First-principles data

Ti2CSb (P63/mmc), (10-10)-oriented surface, t_film = 13.9 Å; r2SCAN+SOC; work function Φ 3.28 eV
IrCoNi2Al4 (I4mm), (100)-oriented surface, t_film = 10.0 Å; HSE06; work function Φ 5.00 eV
Y3Ag2Si4 (C2/m), (010) surface, 8.4 Å film; LDA; work function Φ 3.99 eV
RuCo6 (R-3), (10-11) surface, 8.3 Å film; HSE06; work function Φ 4.38 eV